Simulation summary

Ru(CO)4 on O/Ru(0001) at an O precoverage of 5.0 atoms/nm², supercell area of 1.59 nm² by rev-vdW-DF2 (remark: a ligand is bound by another atom than usual) → shortest bond from adsorbate Ru to surface Ru 2.60 Å, shortest bond from adsorbate C to surface Ru 2.08 Å, shortest bond from adsorbate O to surface Ru 2.16 Å, longest Ru-C bond length within the adsorbate 1.97 Å, longest C-O bond length within the adsorbate 1.25 Å, Ru-O bond length within the adsorbate 2.34 Å
Ru(tmm) adsorbed on Al/Ru-terminated RuAl(110), tmm: trimethylenemethane by rev-vdW-DF2 → shortest bond from adsorbate Ru to surface Ru 2.32 Å, shortest bond from adsorbate Ru to surface Al 2.47 Å, shortest bond from adsorbate C to surface Ru 2.18 Å, shortest bond from adsorbate H to surface Ru 1.95 Å, Ru-C bond length within the adsorbate 2.06 Å, longest C-C bond length within the adsorbate 1.51 Å